DFT (r2SCAN) gives LiLaTi2O6 [R32] a crystal density of 4.99 g/cm³, an energy relative to competing phases of 70 meV/atom and an E_coh per atom of 6.49 eV atom⁻¹.
DFT (r2SCAN) gives CoF6Mn [R-3, No. 148] a crystal density of 4.12 g/cm³, an energy relative to competing phases of -48 meV/atom and an E_coh per atom of 4.20 eV atom⁻¹.
r2SCAN+U+rVV10 predicts that sodium manganate (Na2MnO4) [Cmcm, No. 63] has a crystal density of 2.97 g/cm³ and an energy relative to competing phases of 88 meV/atom.
DFT-PBE gives AuGeNd [P6_3mc, No. 186] a crystal density of 10.00 g/cm³, an energy relative to competing phases of -87 meV/atom and a N(EF) of 0.23 per eV per atom.
r2SCAN+rVV10 predicts that Dy3PbC [Pm-3m] has a crystal density of 10.13 g/cm³ and a N(EF) of 0.41 per eV per atom.
r2SCAN+U gives VReCl6 [R-3] a crystal density of 4.23 g/cm³.
DFT (r2SCAN) gives CoLaSi2 [Cmcm, No. 63] a crystal density of 5.89 g/cm³, an energy relative to competing phases of 26 meV/atom, an E_coh per atom of 5.18 eV atom⁻¹ and a N(EF) of 0.49 per eV per atom.
DFT (r2SCAN) predicts that RbMn3O6 [Cm] has a crystal density of 3.95 g/cm³, an energy relative to competing phases of -19 meV/atom and an E_coh per atom of 4.82 eV atom⁻¹.
DFT-PBE predicts that GaNiSc [Imm2, No. 44] (spin polarization neglected) has a crystal density of 5.95 g/cm³, an E_coh per atom of 4.44 eV atom⁻¹ and a N(EF) of 0.72 per eV per atom.
r2SCAN+U predicts that Br4CrCs2 [P4/mmm, No. 123] has a crystal density of 3.43 g/cm³ and an energy relative to competing phases of 22 meV/atom.
r2SCAN+U gives CaCrF4 [P-1] a crystal density of 3.26 g/cm³.
DFT (r2SCAN) predicts that RbAgCrO4 [P1] has a crystal density of 4.24 g/cm³, an energy relative to competing phases of 26 meV/atom and an E_coh per atom of 4.27 eV atom⁻¹.
DFT (r2SCAN) predicts that BaBi2Zn2 [I4/mmm, No. 139] (spin polarization neglected) has a crystal density of 7.74 g/cm³, an E_coh per atom of 2.36 eV atom⁻¹ and a N(EF) of 0.078 per eV per atom.
DFT (r2SCAN) predicts that B2NbRh2 [Cc, No. 9] has a crystal density of 9.41 g/cm³, an energy relative to competing phases of -8 meV/atom, an E_coh per atom of 6.55 eV atom⁻¹ and a N(EF) of 0.36 per eV per atom.
DFT-PBEsol predicts that LiPd3 [Pm-3m, No. 221] has a crystal density of 9.75 g/cm³ and a N(EF) of 1.01 per eV per atom.
DFT (r2SCAN) predicts that Cl6KOs [C2/m, No. 12] has a crystal density of 3.11 g/cm³, an energy relative to competing phases of -46 meV/atom and an E_coh per atom of 3.18 eV atom⁻¹.
DFT (r2SCAN) gives CrO6RuSr2 [R-3, No. 148] a crystal density of 6.02 g/cm³ and an E_coh per atom of 5.47 eV atom⁻¹.
r2SCAN+U gives Ba4Fe3O12Zr [Im-3, No. 204] a crystal density of 6.34 g/cm³.
DFT (r2SCAN) gives C2UW [Pnma, No. 62] a crystal density of 14.58 g/cm³, an energy relative to competing phases of -168 meV/atom, an E_coh per atom of 7.54 eV atom⁻¹ and a N(EF) of 0.56 per eV per atom.
DFT (r2SCAN) predicts that EuMgPb [Pnma] has a crystal density of 7.29 g/cm³, an energy relative to competing phases of -121 meV/atom, an E_coh per atom of 2.83 eV atom⁻¹ and a N(EF) of 0.28 per eV per atom.
r2SCAN+rVV10 predicts that MgS4 [C2, No. 5] has a crystal density of 2.21 g/cm³, an energy relative to competing phases of 157 meV/atom and an E_coh per atom of 3.35 eV atom⁻¹.
hybrid DFT (HSE06) predicts that Cr3Li4MoO8 [C2, No. 5] has a crystal density of 4.73 g/cm³ and an energy relative to competing phases of 28 meV/atom.
r2SCAN+rVV10 predicts that AgHfRbTe3 [Cmcm, No. 63] has a crystal density of 6.72 g/cm³, an energy relative to competing phases of 41 meV/atom and an E_coh per atom of 3.90 eV atom⁻¹.
DFT-PBE predicts that Cl6NiPt [R-3, No. 148] has a crystal density of 4.55 g/cm³, an energy relative to competing phases of 78 meV/atom and an E_coh per atom of 2.82 eV atom⁻¹.